Computed values

crystal  symmetry  system  functional  result
Bi3SeS3  P21/m  (001) surface, ending in Bi over 2 S  r²SCAN+rVV10  vertical relaxation of surface bismuth (negative towards the centre of the slab) -0.01 Å
α-mercury sulfide  -  (10-12) face, top layer S, then Hg  r²SCAN+rVV10  vertical relaxation of surface sulfur (negative towards the centre of the slab) 0.66 Å
SRO  P21/m  (001) face, top layer O, then RuO  r2SCAN meta-GGA  vertical relaxation of surface oxygen (negative towards the centre of the slab) -0.06 Å
triclinic ruthenium tetraphosphide  -  (22-1) face, top layer 2 P, then Ru3P8  r2SCAN meta-GGA  vertical relaxation of surface phosphorus (negative towards the centre of the slab) 0.02 Å